Simulation summary

Calculations on rhombohedral ordered In0.6Ga0.2Al0.2Sb [#160] with GGA-PBEsol yield a shear modulus (Hill average) of 23.00 GPa, a Young's modulus (Hill average) of 59.12 GPa, an elastic constant C11 of 79.71 GPa, an elastic constant C12 of 31.19 GPa, an elastic constant C13 of 25.94 GPa and an elastic constant C33 of 87.50 GPa. Calculations on orthorhombic TaCoIrAl [#47] with MACE-MPA-0 (machine-learned potential) (remark: doubtful: the cell is unstable against strain in DFT) yield a shear modulus (Hill average) of 78.01 GPa, a Young's modulus (Hill average) of 212.1 GPa, a Poisson's ratio (Hill average) of 0.359, a longitudinal speed of sound in a polycrystal of 5.141 km/s, a transverse speed of sound in a polycrystal of 2.409 km/s and an elastic Debye temperature of 333.6 K. Calculations on tetragonal KTiF2BrCl [#139] with SevenNet-0 (machine-learned potential) yield a shear modulus (Hill average) of 17.73 GPa, a Young's modulus (Hill average) of 46.39 GPa, a highest zone-centre vibration of the computed cell of 407.9 cm⁻¹, an energy of mixing from KTiF2Cl2 and KTiF2Br2 in the P4/mmm structure of 1.178 meV/atom, a Poisson's ratio (Hill average) of 0.308 and a longitudinal speed of sound in a polycrystal of 4.667 km/s. Calculations on monoclinic Rb2LuSbTe4 [#10] with GGA-PBEsol yield a shear modulus (Hill average) of 17.27 GPa, a Young's modulus (Hill average) of 43.42 GPa, a Poisson's ratio (Hill average) of 0.257, a longitudinal speed of sound in a polycrystal of 3.046 km/s and a transverse speed of sound in a polycrystal of 1.741 km/s. With EAM (force field), we obtain for monoclinic NiCuAg3 [#8] a shear modulus (Hill average) of 32.80 GPa, a Young's modulus (Hill average) of 89.98 GPa, a highest zone-centre vibration of the computed cell of 188.2 cm⁻¹, an energy of mixing from NiCu4 and NiAg4 in the I4/m structure of 31.76 meV/atom, a Poisson's ratio (Hill average) of 0.372 and a longitudinal speed of sound in a polycrystal of 4.068 km/s. Calculations on rhombohedral In2CoNiSb2 [#160] with PET-OMat-S (machine-learned potential) yield a shear modulus (Hill average) of 37.10 GPa, a Young's modulus (Hill average) of 97.42 GPa, an elastic constant C11 of 133.7 GPa, an elastic constant C12 of 60.71 GPa, an elastic constant C13 of 65.75 GPa and an elastic constant C33 of 128.8 GPa. With rVV10, we obtain for triclinic TaS2IBr [#2] a shear modulus (Hill average) of 13.46 GPa, a Young's modulus (Hill average) of 34.40 GPa and a Poisson's ratio (Hill average) of 0.278. Calculations on tetragonal Y3ZnAlIn [#139] with PET-OMat-S (machine-learned potential) yield a shear modulus (Hill average) of 30.76 GPa, a Young's modulus (Hill average) of 78.88 GPa, a highest zone-centre vibration of the computed cell of 227.6 cm⁻¹, an energy of mixing from Y3ZnAl2 and Y3ZnIn2 in the P4/mmm structure of 11.88 meV/atom, a Poisson's ratio (Hill average) of 0.282 and a longitudinal speed of sound in a polycrystal of 4.338 km/s. With HISS, we obtain for orthorhombic La2Al3Si [#25] a shear modulus (Hill average) of 63.12 GPa, a Young's modulus (Hill average) of 148.4 GPa, a Poisson's ratio (Hill average) of 0.175, a longitudinal speed of sound in a polycrystal of 6.003 km/s, a transverse speed of sound in a polycrystal of 3.767 km/s and an elastic Debye temperature of 427.7 K. Calculations on trigonal Al6P5Sb [#156] with PET-OMat-S (machine-learned potential) yield a shear modulus (Hill average) of 40.10 GPa, a Young's modulus (Hill average) of 101.8 GPa, an elastic constant C11 of 127.5 GPa, an elastic constant C12 of 51.14 GPa, an elastic constant C13 of 36.73 GPa and an elastic constant C33 of 156.0 GPa. With PET-OMAD-S (machine-learned potential), we obtain for wurtzite-derived Mg2PN3 a shear modulus (Hill average) of 80.12 GPa, a Young's modulus (Hill average) of 204.6 GPa, a Poisson's ratio (Hill average) of 0.277, a longitudinal speed of sound in a polycrystal of 9.145 km/s, a transverse speed of sound in a polycrystal of 5.080 km/s and an elastic Debye temperature of 761.1 K. Calculations on cubic Cd6SnO8 [#225] with GGA-PBEsol yield a shear modulus (Hill average) of 46.13 GPa, a Young's modulus (Hill average) of 123.4 GPa, an elastic constant C11 of 184.3 GPa, an elastic constant C12 of 98.45 GPa, an elastic constant C44 of 48.39 GPa and a Poisson's ratio (Hill average) of 0.338. With PET-OMAD-S (machine-learned potential), we obtain for orthorhombic TiWN2 [#25] a shear modulus (Hill average) of 211.3 GPa, a Young's modulus (Hill average) of 517.6 GPa, a Poisson's ratio (Hill average) of 0.225, a longitudinal speed of sound in a polycrystal of 7.315 km/s, a transverse speed of sound in a polycrystal of 4.360 km/s and an elastic Debye temperature of 673.8 K. With PET-MAD-S 1.6 (machine-learned potential), we obtain for tetragonal BeZn4Te5 [#119] a shear modulus (Hill average) of 26.14 GPa, a Young's modulus (Hill average) of 66.55 GPa, an elastic constant C11 of 88.12 GPa, an elastic constant C12 of 19.31 GPa, an elastic constant C13 of 38.16 GPa and an elastic constant C33 of 71.88 GPa. Calculations on triclinic Cs3RbTlBr5 [#1] with HSE12s yield a shear modulus (Hill average) of 5.66 GPa, a Young's modulus (Hill average) of 14.59 GPa, a highest zone-centre vibration of the computed cell of 84.36 cm⁻¹, an energy of mixing from Cs4TlBr5 and Rb4TlBr5 in the I4 structure of 2.989 meV/atom, a Poisson's ratio (Hill average) of 0.288 and a longitudinal speed of sound in a polycrystal of 2.194 km/s. Calculations on NaInZrSe3 [P21/m] with GGA-PBEsol yield a shear modulus (Hill average) of 22.19 GPa, a Young's modulus (Hill average) of 54.50 GPa, a Poisson's ratio (Hill average) of 0.228, a longitudinal speed of sound in a polycrystal of 3.455 km/s, a transverse speed of sound in a polycrystal of 2.051 km/s and an elastic Debye temperature of 233.0 K. With PET-OMAD-S (machine-learned potential), we obtain for tetragonal RuPt [#129] a shear modulus (Hill average) of 133.7 GPa, a Young's modulus (Hill average) of 347.1 GPa, an elastic constant C11 of 543.0 GPa, an elastic constant C12 of 132.4 GPa, an elastic constant C13 of 200.2 GPa and an elastic constant C33 of 431.2 GPa. With PET-OMAD-S (machine-learned potential), we obtain for trigonal ordered Sn0.5Ge1.5C [#156] a shear modulus (Hill average) of 56.72 GPa, a Young's modulus (Hill average) of 143.7 GPa, an elastic constant C11 of 174.6 GPa, an elastic constant C12 of 65.82 GPa, an elastic constant C13 of 53.98 GPa and an elastic constant C33 of 229.5 GPa. With GGA-PBEsol, we obtain for hexagonal RbCaCO3F [#187] a shear modulus (Hill average) of 27.09 GPa, a Young's modulus (Hill average) of 69.98 GPa, an elastic constant C11 of 96.91 GPa, an elastic constant C12 of 33.74 GPa and an elastic constant C13 of 34.04 GPa. With PET-OMAD-S+D3(BJ) (machine-learned potential), we obtain for rhombohedral Ga7P2As3Sb2 [#160] a shear modulus (Hill average) of 35.42 GPa, a Young's modulus (Hill average) of 90.50 GPa, an elastic constant C11 of 119.8 GPa, an elastic constant C12 of 43.36 GPa, an elastic constant C13 of 36.89 GPa and an elastic constant C33 of 136.4 GPa. With PET-OMat-S (machine-learned potential), we obtain for tetragonal Ti2WNi [#123] a shear modulus (Hill average) of 52.06 GPa, a Young's modulus (Hill average) of 141.2 GPa, an elastic constant C11 of 231.6 GPa, an elastic constant C12 of 166.2 GPa, an elastic constant C13 of 108.9 GPa and an elastic constant C33 of 247.2 GPa. With MACE-MPA-0 (machine-learned potential), we obtain for cubic YCo2Sn [#225] a shear modulus (Hill average) of 61.05 GPa, a Young's modulus (Hill average) of 155.9 GPa, a Poisson's ratio (Hill average) of 0.277, a longitudinal speed of sound in a polycrystal of 4.958 km/s, a transverse speed of sound in a polycrystal of 2.754 km/s and an elastic Debye temperature of 356.6 K. Calculations on tetragonal Fr2AuScBr2Cl4 [#139] with PET-MAD-S 1.6 (machine-learned potential) yield a shear modulus (Hill average) of 9.82 GPa, a Young's modulus (Hill average) of 25.38 GPa, an elastic constant C11 of 24.46 GPa, an elastic constant C12 of 17.81 GPa, an elastic constant C13 of 7.55 GPa and an elastic constant C33 of 80.93 GPa. With MACE-MPA-0 (machine-learned potential), we obtain for MgYNO [P4/mmm] a shear modulus (Hill average) of 114.3 GPa, a Young's modulus (Hill average) of 275.5 GPa, an elastic constant C11 of 284.8 GPa, an elastic constant C12 of 49.86 GPa, an elastic constant C13 of 91.75 GPa and an elastic constant C33 of 394.1 GPa. With MACE-MPA-0 (machine-learned potential), we obtain for hexagonal Zr3IrNi2Zn3 [#189] a shear modulus (Hill average) of 45.32 GPa, a Young's modulus (Hill average) of 122.4 GPa, an elastic constant C11 of 198.9 GPa, an elastic constant C12 of 98.98 GPa, an elastic constant C13 of 121.0 GPa and an elastic constant C33 of 152.6 GPa. With PET-MAD-S 1.6 (machine-learned potential), we obtain for orthorhombic In5GaP6 [#21] a shear modulus (Hill average) of 33.49 GPa, a Young's modulus (Hill average) of 86.05 GPa, a Poisson's ratio (Hill average) of 0.285, a Vickers hardness (empirical estimate) of 5.057 GPa, a longitudinal speed of sound in a polycrystal of 4.895 km/s and a transverse speed of sound in a polycrystal of 2.686 km/s. Calculations on K5H4Cl [Immm] with SOGGA yield a shear modulus (Hill average) of 10.35 GPa, a Young's modulus (Hill average) of 25.31 GPa, a Poisson's ratio (Hill average) of 0.222, a longitudinal speed of sound in a polycrystal of 4.247 km/s and a transverse speed of sound in a polycrystal of 2.538 km/s. With PET-OMAD-S (machine-learned potential), we obtain for tetragonal ordered InP0.6Sb0.4 [#119] a shear modulus (Hill average) of 22.69 GPa, a Young's modulus (Hill average) of 59.67 GPa, an elastic constant C11 of 89.86 GPa, an elastic constant C12 of 27.03 GPa, an elastic constant C13 of 44.39 GPa and an elastic constant C33 of 71.91 GPa. With PET-MAD-S 1.6 (machine-learned potential), we obtain for CaMgAu2In2 [P-3m1] a shear modulus (Hill average) of 20.69 GPa, a Young's modulus (Hill average) of 55.80 GPa, an elastic constant C11 of 128.1 GPa, an elastic constant C12 of 86.66 GPa, an elastic constant C13 of 32.13 GPa and an elastic constant C33 of 62.68 GPa. With GGA-PBEsol, we obtain for tetragonal PdPtS2 [#98] a shear modulus (Hill average) of 26.44 GPa, a Young's modulus (Hill average) of 74.30 GPa, a highest zone-centre vibration of the computed cell of 448.1 cm⁻¹, an energy of mixing from PtS and PdS in the P42/mmc structure of -0.811 meV/atom and a Poisson's ratio (Hill average) of 0.405. Calculations on orthorhombic ordered Cs0.5K0.5MgSb0.5As0.5 [#44] with PET-OMat-S+D3(BJ) (machine-learned potential) yield a shear modulus (Hill average) of 13.11 GPa, a Young's modulus (Hill average) of 32.95 GPa, a highest zone-centre vibration of the computed cell of 297.5 cm⁻¹, an energy of mixing from CsKMg2Sb2 and CsKMg2As2 in the P4mm structure of 10.04 meV/atom, a Poisson's ratio (Hill average) of 0.257 and a longitudinal speed of sound in a polycrystal of 3.288 km/s. With PET-MAD-S 1.6 (machine-learned potential), we obtain for In2Al3As2Sb3 [Imm2] a shear modulus (Hill average) of 26.80 GPa, a Young's modulus (Hill average) of 68.83 GPa, a Poisson's ratio (Hill average) of 0.284, a Vickers hardness (empirical estimate) of 4.047 GPa, a longitudinal speed of sound in a polycrystal of 4.325 km/s and a transverse speed of sound in a polycrystal of 2.375 km/s.